GGA-PBEsol predicts that the (11-20) surface of La2NiCuO6 (R-3) (5.4 Å film) has a work function Φ of 5.67 eV. HSE gives Ga3Mn (P42/mnm, #136) (remark: doubtful) a calculated bandgap energy of 0.23 eV. GGA-PBEsol gives the (11-20) surface of SrMnF6 (R-3m) (7.1 Å film) a surface energy γ of 0.15 J/m². r2SCAN-L gives a neutral missing O atom (v_O) (site 8 of 8) in CsH5O8P2 (P-1, #2) (32-atom cell) a calculated largest energy gap near the Fermi level of 6.049 eV and a calculated highest occupied to lowest unoccupied eigenvalue gap of 6.049 eV. HSE gives Ni replacing Ir (Ni_Ir) (site 1 of 2) in B4Ir4RhY2 (Fmmm, #69) (1 in 12) a DOS within ~0.4 eV of EF of 0.260 states/eV per atom. vdW-DF-cx predicts that the Pd6SiSn2(10-10) surface (P-62m, #189) (6.0 Å film) has a work function Φ of 4.49 eV. HSEsol predicts that P replacing Se (P_Se) (site 1 of 2) in ordered PbSe0.5Te0.5 (P4/mmm, #123) (1 in 6) (remark: doubtful) has a M_tot per cell of 0.000 μB and a largest local spin magnetic moment μ_spin of 0.000 μB. sX-LDA gives HKSn (Ama2, #40) an electron band mass of 0.43 m₀. HSE predicts that As5BrW3 (C2/m, #12) (close pair) (remark: doubtful: it includes the strain energy of another functional's geometry) has a defect–defect interaction energy (negative if attractive) of -1.744 eV. GGA-PBEsol predicts that a (0001) film of Pt3Au2 (about 12 Å thick ({111} on the underlying cubic axes), with Cu for the outermost Pt) has a work function Φ of 4.77 eV. rVV10 predicts that a sheet of Ti2Pt3Se10 (C2/m) (2 layers) has a VBM depth below vacuum of 5.21 eV. HSE gives Ga substituting for Sn (site 1 of 2) in a sheet of Sn3Se4 (1 in 12) (remark: doubtful: it includes the strain energy of another functional's geometry) a substitutional energy of -0.85 eV. r2SCAN+rVV10 gives Ga replacing Zn (Ga_Zn) (site 2 of 3) in As3CdCsZn3 (Pmm2, #25) (1 in 12) a calculated highest occupied to lowest unoccupied eigenvalue gap of 0.000 eV. GGA-PBEsol gives Cu replacing Ru (Cu_Ru) (4-fold site) in Ga8Ru3Y3 (C2/m, #12) (1 in 6) a DOS within ~0.4 eV of EF of 0.514 states/eV per atom. rVV10 gives S4Sn3Te2 (C2/m, #12) a Sn–neighbour distance averaged over the 5 closest atoms of 2.725 Å. LDA predicts that the (11-20) surface of ZrAuIn (P63mc) (6.9 Å film) has a work function Φ of 4.71 eV. HSE gives CaMgSb (I4/mmm, #139) a DOS within ~0.4 eV of EF of 0.156 states/eV per atom. GGA-PBEsol predicts that AgCoHf4 (P4/mmm, #123) has a lowest Γ-point phonon frequency excluding acoustic modes (imaginary reported as negative) of 51.91 cm-1. LDA predicts that the AsPdRu(110) surface (F-43m, #216) (8.1 Å film) has a work function Φ of 4.97 eV. HSE03 predicts that the ordered In0.25Al0.75As0.5Sb0.5(11-20) surface (P3m1, #156) (8.5 Å film) has a VBM depth below vacuum of 5.24 eV. GGA-PBEsol gives CrIr3 (Pm-3m, #221) a DOS within ~0.2 eV of EF of 0.711 states/eV per atom, an average Fermi velocity of 5.639 10⁵ m/s, a spin polarization near the Fermi level of 40.57 % and a largest local spin magnetic moment μ_spin of 1.637 μB. HSE predicts that the Au2Cu5Pd4(100) surface (C2/m, #12) (19.2 Å film) has a work function Φ of 4.66 eV. r²SCAN predicts that Ni replacing Au (Ni_Au) in Au2Cu (I4/mmm, #139) (1 in 18) (remark: doubtful: the cells may differ in a second way, such as a distortion that only some of them made, so their differences needn't come from the stated change) has an a-axis length of 2.830 Å and a c-axis lattice parameter of 11.46 Å. BEEF-vdW predicts that BCo4Gd (P6/mmm, #191) has a DOS within ~0.4 eV of EF of 1.132 states/eV per atom, a spin polarization near the Fermi level of -52.05 % and a largest local spin magnetic moment μ_spin of 6.686 μB.